Simulation summary

- CoK2Pd2S4 in Fmmm: MACE-MPA-0 (machine-learned potential) lowest optical phonon at the zone centre (negative if imaginary) 62.71 cm⁻¹